Simulation summary

At the SevenNet-0 (machine-learned potential) level, Cu6AlGe (P-6m2) shows a B_0 of 117 GPa.
According to PET-OMat-S (machine-learned potential), MnFe2Al3 (P4/mmm) has a B_0 of 155 GPa.
At the Stillinger-Weber (force field) level, CdHgSeTe (P3m1) shows a B_0 of 47 GPa.
At the DFT-PBEsol level, Ga3AlSi2O10 (Pnn2, orthorhombic) shows a B_0 of 141 GPa.
According to optB88-vdW, LaHI2 (R3m) has a B_0 of 24 GPa.
According to PET-OMAD-S (machine-learned potential), Nb2TaZr (Fm-3m, cubic) has a B_0 of 133 GPa.
At the DFT-PBEsol level, MgPtRhHf (I-4m2, tetragonal) shows a B_0 of 173 GPa.
At the PET-MAD-S 1.6 (machine-learned potential) level, TlSbBr6 (C2/m) (remark: doubtful: it relaxed to a cell whose proportions differ from the given one's by over 8%) shows a B_0 of 9 GPa.
At the PET-OMAD-S (machine-learned potential) level, GaIr3 (I4/mcm, tetragonal) shows a B_0 of 288 GPa.
According to MACE-MPA-0 (machine-learned potential), SnTiBa2Se6 (Fm-3m, cubic) has a B_0 of 40 GPa.
According to MACE-MPA-0 (machine-learned potential), NiPtW (I4mm, tetragonal) has a B_0 of 243 GPa.
According to MACE-MPA-0 (machine-learned potential), Al4CoRu2 (R-3m, rhombohedral) has a B_0 of 159 GPa.
According to DFT-PBEsol, CoPt2Si6 (P-3m1) has a B_0 of 171 GPa.
According to DFT-PBEsol, NbCu2 (I4/mmm) has a B_0 of 174 GPa.
According to PET-OMat-S+D3(BJ) (machine-learned potential), Mg6SrBa2N6 (P-31m, trigonal) has a B_0 of 96 GPa.
According to DFT-PBEsol, RuVMoC (P-3m1, trigonal) has a B_0 of 278 GPa.